Computed values

## Ru2CoRh3 (space group P3m1)
PET-OMat-S (machine-learned potential) results
Voigt–Reuss–Hill shear modulus: 146.0 GPa
Hill Young's modulus E_H: 364.2 GPa
maximum zone-centre vibrational frequency of the computational cell: 246.0 cm-1

## Ga2Al2AsSb3 (space group Cm)
PET-OMat-S (machine-learned potential) results
Voigt–Reuss–Hill shear modulus: 30.00 GPa
Hill Young's modulus E_H: 74.97 GPa
ν (Hill average): 0.250
theoretical Vickers hardness (H_v, empirical model): 4.530 GPa
polycrystalline longitudinal sound velocity: 4.404 km/s
polycrystalline transverse sound velocity: 2.544 km/s

## BaSr3S4 (space group Pm-3m)
PET-MAD-S 1.6 (machine-learned potential) results
Voigt–Reuss–Hill shear modulus: 33.02 GPa
Hill Young's modulus E_H: 81.34 GPa
maximum zone-centre vibrational frequency of the computational cell: 229.5 cm-1
alloy formation enthalpy from the Fm-3m parent compounds SrS and BaS: 29.54 meV atom⁻¹
ν (Hill average): 0.232
polycrystalline longitudinal sound velocity: 5.013 km/s

## Zr2AsP3S12 (space group Pm)
GGA-PBE results
Voigt–Reuss–Hill shear modulus: 10.64 GPa
Hill Young's modulus E_H: 26.89 GPa
maximum zone-centre vibrational frequency of the computational cell: 611.1 cm-1
alloy formation enthalpy from the P42/m parent compounds ZrP2S6 and ZrAs2S6: 0.666 meV atom⁻¹
ν (Hill average): 0.263
polycrystalline longitudinal sound velocity: 3.579 km/s

## In6As5P (space group Cm)
GFN1-xTB (tight binding) results
Voigt–Reuss–Hill shear modulus: 13.36 GPa
Hill Young's modulus E_H: 37.08 GPa
ν (Hill average): 0.388
theoretical Vickers hardness (H_v, empirical model): 2.017 GPa
polycrystalline longitudinal sound velocity: 3.659 km/s
polycrystalline transverse sound velocity: 1.567 km/s

## Ga3As2PO12 (space group C2)
MACE-MPA-0 (machine-learned potential) results
Voigt–Reuss–Hill shear modulus: 23.80 GPa
Hill Young's modulus E_H: 55.96 GPa
maximum zone-centre vibrational frequency of the computational cell: 1081 cm-1
alloy formation enthalpy from the P3121 parent compounds GaPO4 and GaAsO4: 1.075 meV atom⁻¹
ν (Hill average): 0.176
polycrystalline longitudinal sound velocity: 4.062 km/s

## ZnSnO3 (space group C2/m)
GGA-PBE results
Voigt–Reuss–Hill shear modulus: 45.73 GPa
Hill Young's modulus E_H: 121.5 GPa

## Zr2TiN3 (space group Immm)
PET-OMAD-S (machine-learned potential) results
Voigt–Reuss–Hill shear modulus: 131.6 GPa
Hill Young's modulus E_H: 334.1 GPa
maximum zone-centre vibrational frequency of the computational cell: 569.6 cm-1
alloy formation enthalpy from the Fm-3m parent compounds ZrN and TiN: 50.69 meV atom⁻¹
ν (Hill average): 0.269
polycrystalline longitudinal sound velocity: 7.807 km/s

## VW2Si6 (space group Fmmm)
SevenNet-0 (machine-learned potential) results
Voigt–Reuss–Hill shear modulus: 72.48 GPa
Hill Young's modulus E_H: 195.8 GPa

## Al2InP2As (space group Cm)
GFN1-xTB (tight binding) results
Voigt–Reuss–Hill shear modulus: 27.81 GPa
Hill Young's modulus E_H: 73.20 GPa
maximum zone-centre vibrational frequency of the computational cell: 405.7 cm-1
alloy formation enthalpy from the Cm parent compounds In3P2As and Al3P2As: -189.2 meV atom⁻¹

## RhCoAl2 (space group P4/mmm)
PET-OMat-S (machine-learned potential) results
Voigt–Reuss–Hill shear modulus: 97.57 GPa
Hill Young's modulus E_H: 248.0 GPa
C11: 270.8 GPa
C12: 140.0 GPa
C13: 126.9 GPa
C33: 293.7 GPa

## TiSnS4 (space group Imma)
PET-OMAD-S (machine-learned potential) results
Voigt–Reuss–Hill shear modulus: 26.38 GPa
Hill Young's modulus E_H: 65.34 GPa
ν (Hill average): 0.238
polycrystalline longitudinal sound velocity: 4.452 km/s
polycrystalline transverse sound velocity: 2.609 km/s
θ_D^el: 311.9 K